Formula & Symmetry & Functional & Unit-cell edge length a [Å] & Lattice parameter c [Å] & experimental value \\
\hline
hexagonal TbInO$_{3}$ & P6$_{3}$cm, No. 185 & r2SCAN0 & 6.277 & 12.213 & a = 6.319, c = 12.295 Å (hexagonal YMnO3 type) \\